Calculated properties

formula	symmetry	functional	remark	energy of mixing from SnO2 and WO2 in the P42/mnm structure [meV/atom]
tetragonal SnWO4	I41md	LAK	doubtful: it includes the strain energy of another functional's geometry	155.6